| formula | space group | system | method | μp along the axis of maximum hole mobility, from full matrix elements [cm²/Vs] | basal-plane hole mobility (tetragonal, trigonal or hexagonal crystal) [cm²/Vs] | c-axis hole mobility (tetragonal, trigonal or hexagonal crystal) [cm²/Vs] | weighted hole mobility μ(m*_DOS/me)^(3/2) [cm²/Vs] | hole momentum relaxation time [fs] | absolute value of the Seebeck coefficient S at p = 10¹⁸ cm⁻³ (p-type, same model) [μV/K] |
|---|---|---|---|---|---|---|---|---|---|
| BaSn₃O₄ | P-62c | carriers: holes | PBEsol, with HSE06's band energies | 21 | 21 | 20 | 47 | 13 | 520 |